Within r2SCAN meta-GGA, a substitutional rhodium impurity at the beryllium site in wurtzite BeO in P6₃mc is found to have a Bader charge of the Rh atom in charge state -3 of -0.82 e.